Calculated properties

## Co2(SO4)3 [P-1]
HSE06 hybrid DFT results
calculated minimum direct energy gap: 2.59 eV

## NaLiO [No. 129]
r2SCAN meta-GGA results
energy separation ΔE to the next valence band: 0.00 eV

## ordered Na0.5Li0.5CaCl3 [No. 146]
r²SCAN+rVV10 results
mean atoms-in-molecules (AIM) charge on Na: 0.88 e
mean atoms-in-molecules (AIM) charge on Li: 0.92 e
mean atoms-in-molecules (AIM) charge on Ca: 1.61 e
mean atoms-in-molecules (AIM) charge on Cl: -0.83 e

## Magnéli phase V3O5 [No. 13]
r²SCAN+U results
mean atoms-in-molecules (AIM) charge on V: 2.04 e
mean atoms-in-molecules (AIM) charge on O: -1.22 e

## LiBe2AlSe4 [No. 121]
r2SCAN meta-GGA results
electric field gradient V_zz at Li: -0.025 ×10²¹ V/m²
η_Q(Li): 0.00
magnitude of the Li quadrupole coupling constant: 0.024 MHz
highest-frequency Li NQR line: 0.012 MHz
electric field gradient V_zz at Be: 0.098 ×10²¹ V/m²
η_Q(Be): 0.00

## CaAl12 [I4/mmm]
r2SCAN meta-GGA results
atomic volume: 18 Å3/atom

## HfNiZn5 [No. 123]
r2SCAN meta-GGA results
N(E_F) with SOC: 0.35 per eV per atom
cohesive energy including spin-orbit coupling: 2.77 eV per atom

## LaCu2Ga5 [No. 71]
r2SCAN meta-GGA results
Re ε_r at 633 nm wavelength: -7.3
imaginary dielectric function ε_2(633 nm): 35